Simulation summary

## α-cristobalite SiO2(101) slab with single (Q3) silanols at a coverage of 4.9 nm⁻², C atom (in a molecule with no bond to the surface; bonded to 2 O and C) of intact adsorbed tBuCOOH, at a coverage of 0.61/nm²
r2SCAN ΔSCF on r2SCAN+rVV10 geometries results
remark: its lab check passed, but had no case like this
C 1s BE (vs. E_vac of the adsorbate-free surface, one-point calibration to experiment): 294.72 eV